Formula  Space group  Case  Method  Remark  Result
organosilicate glass (SiCOH) with one methyl group to each Si (modelled as Si22C22O33H66)  -  one triplet O2 molecule  transition-state theory on r2SCAN+rVV10  not checked against measurements; the glass is a bond-switching model; the search can miss sites where the gas takes an electron or reacts; uncertain by an order of magnitude or more; a real film may be far more permeable; in some cells a lower path may be missing, or what the saddle joins is unconfirmed, or the barrier is only a lower bound for its path, or the top is approximate, as no saddle converged, or the gas only turns or shifts at the saddle, or one of the path's saddles is unconfirmed, so the barrier may be too low  log10 of the permeability in mol/(m s Pa) (dilute gas, 25 °C, median over 5 cells) -16.2; log10 of the permeability in mol/(m s Pa) (dilute gas, 200 °C, median over 5 cells) -15.5; log10 of the permeability in mol/(m s Pa) (dilute gas, 400 °C, median over 5 cells) -15.1
a-Si$_3$N$_4$ surface bearing 4.3 NH$_2$ groups and 4.3 NH groups per nm²  -  reaction N-H* + HfCl4 → N-HfCl3* + HCl at a full inhibitor layer of benzotriazole (bound by benzotriazole + NH2* → C6H4N3* + NH3; 3.4 per nm²), less one molecule per cell,, 1.16 nm² surface unit cell  optB88-vdW//r2SCAN+rVV10  not checked against measurements; from a constrained structure, not a true saddle; its edge-sharing tetrahedra may be unusually reactive; one patch of a glass that a learned potential made; the slab has a lower form  transition-state energy (relative to the separated reactants) -0.19 eV; activation barrier (from the adsorbed state) 1.21 eV; shift of the transition-state energy by the inhibitor (inhibited less uninhibited surface, each at its best site) 1.04 eV
bond cleavage in isolated NbO⁻ to give Nb + O⁻  -  -  ωB97M-V//ωB97X-D3(BJ)  not checked against measurements; unsure, as CCSD(T) disagrees  dissociation energy at 0 K 7.06 eV
polar orthorhombic HfO$_2$ whose cation sites are 6.25% La and 3.12% Si, with 1.56% of the O sites vacant to compensate  -  0 GPa, Hf$_{29}$La$_2$SiO$_{63}$ quasirandom supercell, single configuration  DFT-PBEsol  not checked against measurements; a more distorted form of the stress-free polar phase is lower  lattice constant a 5.263 Å; lattice constant b 5.060 Å; lattice constant c 5.085 Å
Cu (111), bare  -  reaction Ru(chd)(CO)3 → RuC8H7O2* + H* + CO* (in which further bonds part too; Ru(chd)(CO)3 = tricarbonyl(1,3-cyclohexadiene)ruthenium), 0.88 nm² surface unit cell  rev-vdW-DF2//r2SCAN+rVV10  r2SCAN+rVV10 missed its lab check on barriers; a lower, reacted state exists  activation barrier (from the adsorbed state) 1.22 eV
isolated neutral B–Kr diatomic system  -  lowest electronic state obtained, classical binary collision, repulsive part of the potential only, energy in the centre-of-mass frame  scalar-relativistic CCSD(T)  not checked against measurements  momentum-transfer cross section (at 100 eV) 2.53 Å²; momentum-transfer cross section (at 300 eV) 1.32 Å²; momentum-transfer cross section (at 1000 eV) 0.569 Å²; momentum-transfer cross section (at 3000 eV) 0.229 Å²
SiF$_4$* → SiF$_3$* + F* on the Mo/Si-terminated (110) surface of tetragonal MoSi$_2$  -  -  RPBE//rev-vdW-DF2  DFT didn't follow the whole path; the reactant is unbound in this method, so this means little  activation barrier from the adsorbed reactant 0.81 eV
an isolated pair of neutral Cl and Sn atoms  -  lowest electronic state found, head-on collision, by centre-of-mass energy  scalar-relativistic r2SCAN  not checked against measurements  distance of closest approach (at 1 eV) 1.793 Å; distance of closest approach (at 3 eV) 1.726 Å; distance of closest approach (at 10 eV) 1.579 Å; distance of closest approach (at 30 eV) 1.368 Å; distance of closest approach (at 100 eV) 1.077 Å; distance of closest approach (at 300 eV) 0.819 Å
nitrogen substituting for oxygen in amorphous indium gallium zinc oxide (In:Ga:Zn = 1:1:2)  -  at an O site with original bond lengths of 1.96, 1.97 and 2.12 Å (Zn–O) and 2.17 Å (In–O)  DFT-r2SCAN  a learned potential made the glass; not checked against measurements, and a related check on crystals missed; one site in one model  transition level above valence band (+1/-1) 0.35 eV
gas-phase dissociative electron attachment e⁻ + Ir(dmae)2 → Ir(dmae) + dmae⁻  -  dmae: 2-dimethylaminoethoxo  r2SCAN-D4//ωB97X-D3(BJ)  not checked against measurements  thermochemical threshold energy at 0 K 4.08 eV
bare W(110)  -  MoCl5 adsorbed on a full inhibitor layer of trimethoxy(propyl)silane (bound by Si(nPr)(OMe)3 → SiC5H13O2* + CH2O* + ½ H2; 2.0 per nm²), 1.48 nm² cell  r2SCAN+rVV10  not checked against measurements; the reference layer relaxed to a lower form  molecular adsorption energy (negative if bound) -2.56 eV
rearranged, initially bare β-Ga$_2$O$_3$(010) with 2.9 O/nm² each replaced by 2 Br  -  reaction O(surface) + 2 HBr(g) → 2 Br(surface) + H2O(g), surface unit cell of 1.37 nm²  HSE06//r2SCAN+rVV10  not checked against measurements; a rebuilt layer, which a real surface needn't reach  mean reaction energy (from zero up to this coverage) -2.35 eV; mean reaction energy (from 0.7 per nm² up to this coverage) -2.10 eV
a-Ga-Zn-O (cation ratio Ga:Zn = 1:2)  -  Zn atom (bonded to 4 O; 3.59 Å from the defect) at an O vacancy holding one H (charge -1; as H on metal; the missing O was bonded to 2 Ga and 1 Zn; nearest metals Zn at 1.6 Å, Ga at 1.8 Å, Zn at 3.0 Å, Ga at 3.2 Å and Zn at 3.3 Å)  DFT-r2SCAN  not checked against measurements; a learned potential made the glass; metals trap two of the electrons, and in HSE06 such forms are almost never as stable as charge +1; without the cell's charged background, about 0.2 eV higher per unit of positive charge; with the core hole its sign may differ  initial-state Zn 1s binding-energy shift (relative to its element's mean in the defect-free film) -0.04 eV; initial-state Zn 1s binding-energy shift (relative to the same atom without the defect) -0.19 eV
HNMe2 adsorbed on Si(100)-(2×1), with one Cl on each dimer atom  -  intact molecule, surface coverage 0.85 nm^-2  r2SCAN+rVV10  -  shortest nonbonded distance from adsorbate H to surface Cl 2.98 Å
γ-InSe  R3m, No. 160  Cu in an interstitial position (Cu$_{\mathrm{i}}$), growth conditions chosen to minimise the dopant's formation energy, Cu chemical potential 0 eV referenced to the element  r2SCAN+rVV10 with HSE06 band edges  a lower state may be missing; not checked against measurements  formation energy with Fermi level at valence band top (charge +1) 0.41 eV; formation energy with Fermi level at valence band top (charge -1) 2.99 eV; formation energy with Fermi level in mid gap 0.99 eV
c-In$_2$O$_3$  -  Al in an interstitial position (Al$_{\mathrm{i}}$)  DD-RSH-CAM  a further charge may be stable; a lower state may be missing; this method missed its lab check  highest stable charge 3 e; lowest stable charge 0.00 e
monoclinic HfO2  P21/c  Pd on Hf's site, in its lowest form at each charge  DFT-r2SCAN  not checked against measurements  lowest principal value of the elastic dipole (positive if it expands the crystal) (charge -2, Fermi level at the valence band top) 0.8 eV; middle principal value of the elastic dipole (positive if it expands the crystal) (charge -2, Fermi level at the valence band top) 8.7 eV; highest principal value of the elastic dipole (positive if it expands the crystal) (charge -2, Fermi level at the valence band top) 13.4 eV
amorphous SiO$_2$ film surface with an areal OH density of 4.1/nm²  -  reaction O-H* + HfCp2Me2 → O-Hf(C5H5)2Me* + CH4 (HfCp2Me2 = bis(cyclopentadienyl)dimethylhafnium) at a full inhibitor layer of bis(dimethylamino)dimethylsilane (bound by SiMe2(NMe2)2 + H* → SiC4H12N* + C2H7N; 2.1 per nm²), less one molecule per cell,, 1.45 nm² surface unit cell  ωB97M-V//r2SCAN+rVV10  not checked against measurements; one patch of a glass that a learned potential made; the reference layer relaxed to a lower form; the slab has a lower form  transition-state energy (relative to the separated reactants) -0.09 eV; activation barrier (from the adsorbed state) 0.87 eV; shift of the transition-state energy by the inhibitor (inhibited less uninhibited surface, each at its best site) 0.57 eV; reaction energy (from the separated reactants to the adsorbed products) -2.36 eV; reaction energy (from the separated reactants to the separated products) -2.24 eV
amorphous Ta$_2$O$_5$ film surface with an areal OH density of 4.7/nm²  -  reaction Ru(tmm)(CO)3 → Ru(tmm)(CO)2* + CO (Ru(tmm)(CO)3 = tricarbonyl(trimethylenemethane)ruthenium), 1.27 nm² surface unit cell  r2SCAN+rVV10  not checked against measurements; one patch of a glass that a learned potential made; the slab has a lower form  reaction energy (from the separated reactants to the adsorbed products) 0.12 eV; reaction energy (from the separated reactants to the separated products) 0.40 eV; desorption energy of the gaseous product 0.27 eV
a-In-Zn-O (cation ratio In:Zn = 1:1)  -  H atom (of a hydroxyl; nearest O at 1.017 and 1.50 Å; its O has Zn at 1.96 Å (which has 4 O), Zn at 2.03 Å (5 O), Zn at 2.07 Å (5 O)) at interstitial H (charge +1; as a hydroxyl; nearest metals Zn at 2.2 Å, Zn at 2.4 Å, Zn at 2.5 Å, In at 2.6 Å and In at 2.7 Å)  DFT-r2SCAN  such values missed their lab check, which had only other elements; a learned potential made the glass; includes a lasting rearrangement of the glass  quadrupole coupling C_Q of ²H 0.150 MHz; field-gradient asymmetry η 0.05
reaction VBr$_2$(g) + e⁻ → VBr⁺(g) + Br⁻(g) + e⁻  -  -  B2GP-PLYP-D3(BJ)//ωB97X-D3(BJ)  not checked against measurements  thermochemical threshold energy at 0 K 8.23 eV
a-In-Zn-O (cation ratio In:Zn = 5:1)  -  In atom (with a share of the trapped electrons; neighbours O at 2.12, 2.16 and 2.19 Å; nearest metal Zn at 2.78 Å; 2.99 Å from the defect) at interstitial H (charge -1; as a hydroxyl; nearest metals Zn at 2.5 Å, In at 2.6 Å, In at 2.8 Å, In at 2.9 Å and In at 2.9 Å)  LAK ΔSCF on r2SCAN geometries  not checked against measurements; a learned potential made the glass; it may ionize in a larger cell; metals trap two of the electrons, and in HSE06 such forms are almost never as stable as charge +1; includes a lasting rearrangement of the glass; without the cell's charged background, about 0.2 eV higher per unit of positive charge  core-level In 3d binding-energy shift (relative to its element's mean in the defect-free film) -0.60 eV
the aqueous cleavage of the Ge-Si bond of GeF3-SiH3 (a cluster model of SiGe) by HF  -  3 further explicit waters, etchant at 1 mol/L, associative path  ωB97M-V/C-PCM//B3LYP-D4  this method missed its lab check; ωB97M-V's barriers for Ge and SiGe are far above those from measured etch rates  Gibbs energy barrier at 25 °C (largest rise from the reactants or any minimum reached first) 188.9 kJ/mol; log10 of the Eyring rate per bond in s⁻¹ (25 °C, 1 mol/L of etchant) -20.3
polar orthorhombic (Pca21) ZrO$_2$ with Ce on 25% of the cation sites  -  0 GPa, Zr$_{24}$Ce$_8$O$_{64}$ quasirandom supercell, single configuration  DFT-r2SCAN  not checked against measurements; the polar phase is strongly distorted  Hill bulk modulus 200 GPa; Hill shear modulus 85 GPa